Crystal & Case & Theory & Remark & Apparent activation energy relative to the gas-phase reactant [eV] \\
\hline
reaction Ir(cod)(Cp)* → Ir(Cp)* + cod* on Ir(211) & cod: 1,5-cyclooctadiene & rev-vdW-DF2 & this method missed its lab check; the barrier may be far too high, as the path may not begin at the reactant's lowest pose; only an estimate, as no saddle converged & 0.83 \\